{"compound": "Al₂S₂Te", "space_group": "I4₁md, no. 109", "method": "SevenNet-0 (machine-learned potential)", "bulk modulus B [GPa]": 20}
{"compound": "InSn", "space_group": "P63/mmc", "method": "PET-OMat-S (machine-learned potential)", "remark": "doubtful: it relaxed to a cell whose proportions differ from the given one's by over 8%", "bulk modulus B [GPa]": 41}
{"compound": "h-WO₃", "space_group": "P6/mmm, no. 191", "method": "DFT-r2SCAN", "bulk modulus B [GPa]": 194, "experiment": "WO3 (P21/c): bulk modulus 27 GPa"}
{"compound": "ordered MgS₀.₂Te₀.₈", "space_group": "R3m, no. 160", "method": "MACE-MPA-0 (machine-learned potential)", "bulk modulus B [GPa]": 41}